Calculated properties

NbWMo, (010) surface slab, film thickness ~9 Å, plane indexed on the ordered lattice, Ta replacing the outermost Mo atoms by GGA-PBE → average nearest-neighbour interatomic distance 2.736 Å, vertical distance between the top and bottom atoms 6.938 Å, substituent–host nearest-neighbor distance in the film 2.733 Å
TiSi3O8 in No. 65, V(O)^0 defect (site 3 of 3), 24-atom supercell by PBE+U → calculated widest band gap in the vicinity of the Fermi level 1.370 eV, calculated E_LUMO − E_HOMO 0.653 eV
bcc potassium(0 0 1) slab, 10.4 Å thick layer by GGA-PBEsol (remark: doubtful: the k-mesh, or the interpolation on it, may be too coarse) → N(E) within ~0.2 eV of E_F 1.044 states/eV per atom
FePdNi(0 1 0) slab in No. 44, 5.3 Å thick layer by GGA-PBEsol → electron work function 4.63 eV
TiSi (titanium monosilicide) in No. 65 by GGA-PBE → mean atomic volume 14.6 Å³ per atom
Ru, (10-10) film, about 7 Å thick by PW91 → N(E) within ~0.2 eV of E_F 1.471 states/eV per atom
TaWC in No. 156, Si(C) defect, substituted fraction x = 1/9 by SCAN (remark: doubtful: it includes the strain energy of another functional's geometry) → substitution energy E_sub 3.46 eV
rhombohedral boron nitride, 2D form, 1 ML by rev-vdW-DF2 → valence band maximum below the vacuum level 5.97 eV